Crystal  Symmetry  System  Method  Substitution energy [eV]
Sc4InSe6  P2_1/m  lead on the indium site, 1 in 4  DFT-r2SCAN  -0.1
SrGa3Al4  P4/mmm  silicon on the aluminum site, 1 in 16  MACE-MPA-0 (machine-learned potential)  0.5
TiSi2  C2/c  palladium on the silicon site (12-fold site), 1 in 20  DFT-r2SCAN  0.1
Ti2Zn5Sn  Pbam  silver on the zinc site (site 3 of 3), 1 in 20  MACE-MPA-0 (machine-learned potential)  0.5